Computed values

- BeGeP2 (I-42d), +1.5% uniaxial strain along [001]: RPBE energy relative to the unstrained structure 1.526 meV atom⁻¹, axial stress under uniaxial loading (tensile positive) 1.874 GPa
- InPb$_4$Te$_5$ (I4/mmm), [100] axis strained uniaxially by -3%: r2SCAN (remark: doubtful: the k-mesh, or the interpolation on it, may be too coarse) DOS within ~0.2 eV of E$_F$ 0.144 states/eV per atom
- cubic CsO4Cl (F-43m), +1% uniaxial strain along [110]: PBE (remark: doubtful) hole effective mass m$_h$* harmonically averaged over directions 4.280 mₑ
- ordered Na$_{3.5}$Li$_{0.5}$B$_2$O$_5$ (P1), +1% (001) biaxial strain: PBE energy relative to the unstrained structure 0.292 meV atom⁻¹, mean biaxial stress (tension positive) 0.539 GPa
- PtFeCo3Ni3 (P4mm), -1.5% biaxial strain in the (001) plane: PBE mean atomic volume 11.5 Å³ per atom
- Pb$_3$Ge$_5$ (P3m1), at the lattice parameters of Sn$_3$Ge$_5$: MS2 DOS within ~0.2 eV of E$_F$ 0.125 states/eV per atom
- VCoAg (Imm2), (001) in-plane biaxial strain of +3%, no out-of-plane cell relaxation: PBEsol (remark: doubtful) DOS within ~0.2 eV of E$_F$ 0.965 states/eV per atom, avg. Fermi velocity v$_F$ 1.841 10⁵ m/s
- trigonal TaHfS3Te (No. 156), 0.5 GPa: r2SCAN+D3(BJ) DOS within ~0.2 eV of E$_F$ 0.499 states/eV per atom
- KMgBO$_3$ (P6$_3$/mmc): PBEsol enthalpy of formation -2.45 eV atom⁻¹
- YV$_4$Mn$_3$O$_{12}$ (C2/m): PBE+U mean atomic volume 10.8 Å³ per atom
- Co$_5$Pd$_3$ (P$\bar{6}$m2): revPBE total magnetic moment per atom 1.20 μB/atom
- B2 LiMg (Pm-3m): r2SCAN+D3(BJ) elastic stiffness constant C$_{44}$ 31.65 GPa, VRH Poisson's ratio 0.223, longitudinal wave velocity of the polycrystalline aggregate 6.322 km/s, speed of sound (shear waves, polycrystal) 3.773 km/s, Debye temperature from elastic constants 461.2 K